ZrNbN2 (space group P4/mmm), +1.12% shear strain between [110] and [001] / DFT (PBEsol) (remark: without LO-TO splitting) / maximum zone-center phonon frequency (no LO-TO splitting): 532 cm⁻¹
BaCu3In (space group I4mm, #107) / hybrid DFT (HSE06) / cell volume per atom: 22 A^3/atom